compound, symmetry, system, functional, result
Sr2GeO2Te2, "C2/m, no. 12", at p = 6 GPa, B3PW91, computed smallest direct gap 2.000 eV
Al8N7As, "Fmm2, no. 42", -, DFT (r2SCAN), volume 12 Å³ per atom